- NbPtSi in Pnma, (110) facet, film 4.9 angstroms in thickness: DFT-PBEsol E$_{surf}$ 2.34 J/m^2